r²SCAN+rVV10 with HSE06 band edges gives a silicon substitutional on gallium in Ag1 Ga1 Mg2 Te4 [#121] (in the growth that favours it most) a defect formation energy ΔHD,q (q = +1, EF = EV) of -0.41 eV, a defect formation energy ΔHD,q (q = 0, EF = EV) of 1.17 eV and a defect formation energy ΔHD,q (q = -1, EF = EV) of 2.89 eV.